Calculated properties

[vdW-DF-C09] Janus PtSSe in P3m1: Fermi-surface average of v_F = 4.043 10⁵ m/s
[PBEsol] AgAu in P-6m2, No. 187: Fermi-surface average of v_F = 12.46 10⁵ m/s
[WC] HfN (hafnium mononitride) in P63/mmc, No. 194 (remark: doubtful): Fermi-surface average of v_F = 6.533 10⁵ m/s
[PW91] TiCd in P4/nmm (remark: doubtful): Fermi-surface average of v_F = 3.715 10⁵ m/s
[PBEsol] BeCuIrLi in F-43m, No. 216: Fermi-surface average of v_F = 8.662 10⁵ m/s, G_VRH = 70.37 GPa, Hill Young's modulus E_H = 183.6 GPa, elastic stiffness coefficient c11 = 220.6 GPa, elastic stiffness coefficient c12 = 124.6 GPa, elastic stiffness coefficient c44 = 90.95 GPa
[LDA] FePtGa2 in P4/mmm: Fermi-surface average of v_F = 4.524 10⁵ m/s
[PBE] hexagonal close-packed rhodium metal (remark: doubtful): Fermi-surface average of v_F = 3.853 10⁵ m/s
[r2SCAN+SOC] TiMoN2 in P-3m1: Fermi-surface average of v_F = 3.810 10⁵ m/s
[PBEsol] Co3Fe in Pm-3m, No. 221 (remark: doubtful): Fermi-surface average of v_F = 2.925 10⁵ m/s
[LDA (VWN)] 3R-niobium diselenide in R3m, No. 160: Fermi-surface average of v_F = 2.630 10⁵ m/s
[LDA] CuO2Sn in P4mm, No. 99: Fermi-surface average of v_F = 3.522 10⁵ m/s
[PBEsol] HfZrN2 in P-6m2 (remark: doubtful): Fermi-surface average of v_F = 4.782 10⁵ m/s